DFT results

[r²SCAN+rVV10] amorphous Ge–Sb–Se–S (24 at.% Ge, 19 at.% Sb, 44 at.% Se and 13 at.% S) (remark: a learned potential made the glass; this method failed its lab check; its conductivities tend to be low): Allen-Feldman thermal conductivity (600 K) = 0.158 W/(m K)
[r²SCAN+rVV10] amorphous Si-La-O-N (cation ratio Si:La = 89:11, N/(N+O) = 0.21) (remark: a learned potential made the glass; this method failed its lab check; its conductivities tend to be low): Allen-Feldman thermal conductivity (100 K) = 0.395 W/(m K), Allen-Feldman thermal conductivity (150 K) = 0.572 W/(m K), Allen-Feldman thermal conductivity (200 K) = 0.701 W/(m K), Allen-Feldman thermal conductivity (250 K) = 0.796 W/(m K), Allen-Feldman thermal conductivity (400 K) = 0.969 W/(m K), Allen-Feldman thermal conductivity (500 K) = 1.03 W/(m K)
[r²SCAN+rVV10] amorphous Ca-Si-Al-O-N (cation ratio Ca:Si:Al = 40:38:22, N/(N+O) = 0.33) (remark: a learned potential made the glass; this method failed its lab check; its conductivities tend to be low): Allen-Feldman thermal conductivity (600 K) = 1.09 W/(m K)
[r²SCAN+rVV10] amorphous Si-Zr-O-N (cation ratio Si:Zr = 88:12, N/(N+O) = 0.78) (remark: a learned potential made the glass; this method failed its lab check; its conductivities tend to be low): Allen-Feldman thermal conductivity (600 K) = 1.48 W/(m K)
[r²SCAN+rVV10] amorphous Si93Zr7 oxynitride with 62% N (remark: a learned potential made the glass; this method failed its lab check; its conductivities tend to be low): Allen-Feldman thermal conductivity (600 K) = 1.45 W/(m K)
[r²SCAN+rVV10] amorphous Ge–As–Se (32 at.% Ge, 28 at.% As and 40 at.% Se) (remark: a learned potential made the glass; this method failed its lab check; its conductivities tend to be low): Allen-Feldman thermal conductivity (100 K) = 0.156 W/(m K), Allen-Feldman thermal conductivity (150 K) = 0.168 W/(m K), Allen-Feldman thermal conductivity (200 K) = 0.173 W/(m K), Allen-Feldman thermal conductivity (250 K) = 0.175 W/(m K), Allen-Feldman thermal conductivity (400 K) = 0.178 W/(m K), Allen-Feldman thermal conductivity (500 K) = 0.179 W/(m K)
[r²SCAN+rVV10] amorphous Ge–As–Sb–Te (15 at.% Ge, 17 at.% As, 5 at.% Sb and 63 at.% Te) (remark: a learned potential made the glass; this method failed its lab check; its conductivities tend to be low): Allen-Feldman thermal conductivity (100 K) = 0.122 W/(m K), Allen-Feldman thermal conductivity (150 K) = 0.126 W/(m K), Allen-Feldman thermal conductivity (200 K) = 0.128 W/(m K), Allen-Feldman thermal conductivity (250 K) = 0.128 W/(m K), Allen-Feldman thermal conductivity (400 K) = 0.129 W/(m K), Allen-Feldman thermal conductivity (500 K) = 0.129 W/(m K)
[r²SCAN+rVV10] amorphous InAlSiSnOx (In:Al:Si:Sn = 38:23:20:19) (remark: a learned potential made the glass; this method failed its lab check; its conductivities tend to be low): Allen-Feldman thermal conductivity (600 K) = 0.847 W/(m K)
[r²SCAN+rVV10] amorphous In–As–S (7 at.% In, 23 at.% As and 70 at.% S) (remark: a learned potential made the glass; this method failed its lab check; its conductivities tend to be low): Allen-Feldman thermal conductivity (100 K) = 0.151 W/(m K), Allen-Feldman thermal conductivity (150 K) = 0.165 W/(m K), Allen-Feldman thermal conductivity (200 K) = 0.172 W/(m K), Allen-Feldman thermal conductivity (250 K) = 0.175 W/(m K), Allen-Feldman thermal conductivity (400 K) = 0.180 W/(m K), Allen-Feldman thermal conductivity (500 K) = 0.181 W/(m K)
[r²SCAN+rVV10] amorphous La58Al42 oxide (remark: a learned potential made the glass; this method failed its lab check; its conductivities tend to be low): Allen-Feldman thermal conductivity (600 K) = 0.845 W/(m K)
[r²SCAN+rVV10] amorphous As–Te–Se (29 at.% As, 56 at.% Te and 15 at.% Se) (remark: a learned potential made the glass; this method failed its lab check; its conductivities tend to be low): Allen-Feldman thermal conductivity (600 K) = 0.132 W/(m K)
[r²SCAN+rVV10] amorphous TiSiLaOx (Ti:Si:La = 63:24:13) (remark: a learned potential made the glass; this method failed its lab check; its conductivities tend to be low): Allen-Feldman thermal conductivity (100 K) = 0.427 W/(m K), Allen-Feldman thermal conductivity (150 K) = 0.612 W/(m K), Allen-Feldman thermal conductivity (200 K) = 0.747 W/(m K), Allen-Feldman thermal conductivity (250 K) = 0.845 W/(m K), Allen-Feldman thermal conductivity (400 K) = 1.01 W/(m K), Allen-Feldman thermal conductivity (500 K) = 1.06 W/(m K)
[r²SCAN+rVV10] amorphous Si83Zr9Al8 oxide (remark: a learned potential made the glass; the cells have voids; this method failed its lab check; its conductivities tend to be low): Allen-Feldman thermal conductivity (600 K) = 0.959 W/(m K)
[r²SCAN+rVV10] amorphous Ge–Te–Se (5 at.% Ge, 75 at.% Te and 20 at.% Se) (remark: a learned potential made the glass; this method failed its lab check; its conductivities tend to be low): Allen-Feldman thermal conductivity (100 K) = 0.130 W/(m K), Allen-Feldman thermal conductivity (150 K) = 0.134 W/(m K), Allen-Feldman thermal conductivity (200 K) = 0.135 W/(m K), Allen-Feldman thermal conductivity (250 K) = 0.136 W/(m K), Allen-Feldman thermal conductivity (400 K) = 0.137 W/(m K), Allen-Feldman thermal conductivity (500 K) = 0.137 W/(m K)
[r²SCAN+rVV10] amorphous AlLaHfOx (Al:La:Hf = 38:32:30) (remark: a learned potential made the glass; this method failed its lab check; its conductivities tend to be low): Allen-Feldman thermal conductivity (600 K) = 0.906 W/(m K)
[r²SCAN+rVV10] amorphous hafnium aluminum oxide (Al/(Hf+Al) = 0.15) (remark: a learned potential made the glass; this method failed its lab check; its conductivities tend to be low): Allen-Feldman thermal conductivity (600 K) = 0.994 W/(m K)
[r²SCAN+rVV10] amorphous Ge–As–Te–Se (22 at.% Ge, 19 at.% As, 28 at.% Te and 31 at.% Se) (remark: a learned potential made the glass; this method failed its lab check; its conductivities tend to be low): Allen-Feldman thermal conductivity (100 K) = 0.124 W/(m K), Allen-Feldman thermal conductivity (150 K) = 0.130 W/(m K), Allen-Feldman thermal conductivity (200 K) = 0.132 W/(m K), Allen-Feldman thermal conductivity (250 K) = 0.133 W/(m K), Allen-Feldman thermal conductivity (400 K) = 0.135 W/(m K), Allen-Feldman thermal conductivity (500 K) = 0.135 W/(m K)
[r²SCAN+rVV10] amorphous aluminum germanium oxide (Ge/(Al+Ge) = 0.2) (remark: a learned potential made the glass; this method failed its lab check; its conductivities tend to be low): Allen-Feldman thermal conductivity (600 K) = 1.56 W/(m K)
[r²SCAN+rVV10] amorphous Ge–As–Te (25 at.% Ge, 24 at.% As and 51 at.% Te) (remark: a learned potential made the glass; this method failed its lab check; its conductivities tend to be low): Allen-Feldman thermal conductivity (100 K) = 0.125 W/(m K), Allen-Feldman thermal conductivity (150 K) = 0.130 W/(m K), Allen-Feldman thermal conductivity (200 K) = 0.132 W/(m K), Allen-Feldman thermal conductivity (250 K) = 0.133 W/(m K), Allen-Feldman thermal conductivity (400 K) = 0.135 W/(m K), Allen-Feldman thermal conductivity (500 K) = 0.135 W/(m K)
[r²SCAN+rVV10] amorphous HfLaTiOx (Hf:La:Ti = 51:37:12) (remark: a learned potential made the glass; this method failed its lab check; its conductivities tend to be low): Allen-Feldman thermal conductivity (600 K) = 0.885 W/(m K)
[r²SCAN+rVV10] amorphous Hf-Y-O-N (cation ratio Hf:Y = 78:22, N/(N+O) = 0.33) (remark: a learned potential made the glass; this method failed its lab check; its conductivities tend to be low): Allen-Feldman thermal conductivity (100 K) = 0.414 W/(m K), Allen-Feldman thermal conductivity (150 K) = 0.559 W/(m K), Allen-Feldman thermal conductivity (200 K) = 0.669 W/(m K), Allen-Feldman thermal conductivity (250 K) = 0.748 W/(m K), Allen-Feldman thermal conductivity (400 K) = 0.875 W/(m K), Allen-Feldman thermal conductivity (500 K) = 0.915 W/(m K)
[r²SCAN+rVV10] amorphous ZrHfYOx (Zr:Hf:Y = 50:25:25) (remark: a learned potential made the glass; this method failed its lab check; its conductivities tend to be low): Allen-Feldman thermal conductivity (600 K) = 1.08 W/(m K)
[r²SCAN+rVV10] amorphous Si-Mg-O-N (cation ratio Si:Mg = 65:35, N/(N+O) = 0.56) (remark: a learned potential made the glass; this method failed its lab check; its conductivities tend to be low): Allen-Feldman thermal conductivity (100 K) = 0.509 W/(m K), Allen-Feldman thermal conductivity (150 K) = 0.786 W/(m K), Allen-Feldman thermal conductivity (200 K) = 0.988 W/(m K), Allen-Feldman thermal conductivity (250 K) = 1.13 W/(m K), Allen-Feldman thermal conductivity (400 K) = 1.38 W/(m K), Allen-Feldman thermal conductivity (500 K) = 1.47 W/(m K)
[r²SCAN+rVV10] amorphous Al-Ca-O-N (cation ratio Al:Ca = 80:20, N/(N+O) = 0.41) (remark: a learned potential made the glass; this method failed its lab check; its conductivities tend to be low): Allen-Feldman thermal conductivity (600 K) = 1.55 W/(m K)
[r²SCAN+rVV10] amorphous TaAlHfOx (Ta:Al:Hf = 65:27:8) (remark: a learned potential made the glass; this method failed its lab check; its conductivities tend to be low): Allen-Feldman thermal conductivity (100 K) = 0.336 W/(m K), Allen-Feldman thermal conductivity (150 K) = 0.461 W/(m K), Allen-Feldman thermal conductivity (200 K) = 0.555 W/(m K), Allen-Feldman thermal conductivity (250 K) = 0.626 W/(m K), Allen-Feldman thermal conductivity (400 K) = 0.754 W/(m K), Allen-Feldman thermal conductivity (500 K) = 0.798 W/(m K)
[r²SCAN+rVV10] amorphous Al78B10Li7Si5 oxide (remark: a learned potential made the glass; this method failed its lab check; its conductivities tend to be low): Allen-Feldman thermal conductivity (100 K) = 0.524 W/(m K), Allen-Feldman thermal conductivity (150 K) = 0.816 W/(m K), Allen-Feldman thermal conductivity (200 K) = 1.04 W/(m K), Allen-Feldman thermal conductivity (250 K) = 1.20 W/(m K), Allen-Feldman thermal conductivity (400 K) = 1.48 W/(m K), Allen-Feldman thermal conductivity (500 K) = 1.57 W/(m K)
[r²SCAN+rVV10] amorphous Ge42As17Sb10Te31 (remark: a learned potential made the glass; this method failed its lab check; its conductivities tend to be low): Allen-Feldman thermal conductivity (100 K) = 0.156 W/(m K), Allen-Feldman thermal conductivity (150 K) = 0.165 W/(m K), Allen-Feldman thermal conductivity (200 K) = 0.168 W/(m K), Allen-Feldman thermal conductivity (250 K) = 0.170 W/(m K), Allen-Feldman thermal conductivity (400 K) = 0.172 W/(m K), Allen-Feldman thermal conductivity (500 K) = 0.173 W/(m K)
[r²SCAN+rVV10] amorphous HfZrLaYOx (Hf:Zr:La:Y = 56:20:19:5) (remark: a learned potential made the glass; this method failed its lab check; its conductivities tend to be low): Allen-Feldman thermal conductivity (600 K) = 0.972 W/(m K)
[r²SCAN+rVV10] amorphous HfBaZrOx (Hf:Ba:Zr = 38:37:25) (remark: a learned potential made the glass; this method failed its lab check; its conductivities tend to be low): Allen-Feldman thermal conductivity (100 K) = 0.333 W/(m K), Allen-Feldman thermal conductivity (150 K) = 0.435 W/(m K), Allen-Feldman thermal conductivity (200 K) = 0.509 W/(m K), Allen-Feldman thermal conductivity (250 K) = 0.561 W/(m K), Allen-Feldman thermal conductivity (400 K) = 0.642 W/(m K), Allen-Feldman thermal conductivity (500 K) = 0.666 W/(m K)
[r²SCAN+rVV10] amorphous SnInSiHfOx (Sn:In:Si:Hf = 37:31:23:9) (remark: a learned potential made the glass; this method failed its lab check; its conductivities tend to be low): Allen-Feldman thermal conductivity (600 K) = 0.784 W/(m K)
[r²SCAN+rVV10] amorphous Si0.493C0.507:H (25 at.% H, ρ = 1.793 g/cm³) (remark: a learned potential made the glass; this method failed its lab check; its conductivities tend to be low): Allen-Feldman thermal conductivity (600 K) = 0.786 W/(m K)
[r²SCAN+rVV10] amorphous Ge–As–Te–Se (42 at.% Ge, 7 at.% As, 29 at.% Te and 22 at.% Se) (remark: a learned potential made the glass; this method failed its lab check; its conductivities tend to be low): Allen-Feldman thermal conductivity (600 K) = 0.162 W/(m K)